Computed values

In4PAs2Sb (No. 25), V_In^{0} (next to 2 As and 2 P), periodic cell with 32 atoms | PBE+D3(BJ) (remark: doubtful: the moment doesn't fit the electron count, so bands are partly filled on this k-mesh) | net magnetic moment of the simulation cell (spin only) 0.733 μB | largest local spin magnetic moment μ_spin 0.027 μB
Sc4InN5 (No. 87) | PET-OMAD-S (machine-learned potential) | VRH shear modulus G 134.6 GPa | VRH-averaged elastic modulus E 328.9 GPa | C11 366.4 GPa | C12 111.9 GPa | C13 113.4 GPa | C33 362.4 GPa
PtPdSi2 (P21/m), (010) surface, 7.1 Å film | PBEsol | electronic density of states near the Fermi level (within about 0.2 eV) 0.361 states/eV per atom
β-Ga2O3 (C2/m), (100) surface, 11.8 Å film | HSE06@PBE | theoretical band gap Eg 4.19 eV; vs experiment: bulk Ga2O3 (β, C2/m): optical gap 4.7 eV (single crystal, (100) face, UV transmission)